- AgMnTeO6 [#163]: r2SCAN meta-GGA site magnetic moment (max.) 2.45 μ_B, saturation magnetisation μ_0M_s 0.22 T, absolute value of the spin polarization at EF 100 %, ferromagnetic stabilization energy relative to the lowest competing magnetic order -52 meV per magnetic atom
- PaPdGa4Sn [#139]: r2SCAN meta-GGA (remark: the magnetic order is undecided) site magnetic moment (max.) 0.41 μ_B, saturation magnetisation μ_0M_s 0.00 T, absolute value of the spin polarization at EF 0.00 %, ferromagnetic stabilization energy relative to the lowest competing magnetic order 0.0 meV per magnetic atom
- La7MgMn4Fe3O24 [#146]: HSE06 hybrid DFT site magnetic moment (max.) 3.90 μ_B, saturation magnetisation μ_0M_s 0.00 T
- TiWO4 [#13]: r2SCAN+U site magnetic moment (max.) 0.86 μ_B, saturation magnetisation μ_0M_s 0.00 T, ferromagnetic stabilization energy relative to the lowest competing magnetic order -4 meV per magnetic atom
- LiRh3O6 [I41/amd]: r2SCAN meta-GGA (remark: the magnetic order is undecided) site magnetic moment (max.) 0.36 μ_B, saturation magnetisation μ_0M_s 0.20 T, absolute value of the spin polarization at EF 77 %, ferromagnetic stabilization energy relative to the lowest competing magnetic order 3 meV per magnetic atom
- Fe2Rh3Al [P-3m1]: r2SCAN meta-GGA site magnetic moment (max.) 3.41 μ_B, saturation magnetisation μ_0M_s 1.30 T, absolute value of the spin polarization at EF 77 %, ferromagnetic stabilization energy relative to the lowest competing magnetic order 6 meV per magnetic atom
- NaLa10Ni2Ru8Si8O [#38]: r2SCAN meta-GGA (remark: the magnetic order is undecided) site magnetic moment (max.) 0.10 μ_B, saturation magnetisation μ_0M_s 0.02 T, absolute value of the spin polarization at EF 2 %
- Cd3PtS4 [#215]: r2SCAN+rVV10 site magnetic moment (max.) 0.79 μ_B, saturation magnetisation μ_0M_s 0.00 T, absolute value of the spin polarization at EF 0.00 %, ferromagnetic stabilization energy relative to the lowest competing magnetic order -7.9 meV per magnetic atom